Calculated properties

N2H4 adsorbed on bare InP(110), coverage 0.68 per nm², intact by ωB97M-V//r2SCAN+rVV10 (remark: the same calculation in r2SCAN+rVV10 missed its lab check) → adsorption energy (negative if bound) -1.34 eV